With r²SCAN, we obtain for rhombohedral AsGa₃N₄ (space group R3m) (using the InGa₃N₄ cell parameters) (remark: without LO-TO splitting) an ω_max(Γ) of 660 cm-1.

Calculations on Y2Si (space group R-3m) with r²SCAN (remark: without LO-TO splitting) yield an ω_max(Γ) of 268 cm-1.

Calculations on hexagonal VTiP (space group P6̄2m) with MACE-MPA-0 (machine-learned potential) (remark: without LO-TO splitting) yield an ω_max(Γ) of 468 cm-1.

With r²SCAN, we obtain for KTlS3 (space group Cmc21) (remark: without LO-TO splitting) an ω_max(Γ) of 460 cm-1.

Calculations on orthorhombic CuRu₄Ta₃ (space group Pmmm) (uniaxial strain ε = +3% along [001]) with HSE (remark: without LO-TO splitting) yield an ω_max(Γ) of 235 cm-1.

Calculations on trigonal GaCu₂ScO₄ (space group P3̄m1) ((0001) plane strained biaxially by +1.5%) with r²SCAN (remark: without LO-TO splitting) yield an ω_max(Γ) of 751 cm-1.

Calculations on BiSb3O8 (space group C2) (+1% biaxial strain in the (001) plane) with r²SCAN (remark: without LO-TO splitting) yield an ω_max(Γ) of 780 cm-1.

Calculations on trigonal ZnSrLiF₆ (space group P312) with PET-MAD-S 1.6 (machine-learned potential) (remark: without LO-TO splitting) yield an ω_max(Γ) of 466 cm-1.